{"compound": "decomposition of surface-bound CCHCHCHCHC to surface-bound CCHCHCCHC and hydrogen adatom on Ru(10-11)", "method": "rev-vdW-DF2", "C-H separation at the saddle point for the dissociating bond [Å]": 1.56, "rigid-slab imaginary frequency at the first-order saddle point, given as a positive number [1/cm]": 859, "Bader charge on the adsorbate in the transition state (net) [e]": -1.41, "ΔZPE‡ (forward) [eV]": -0.12}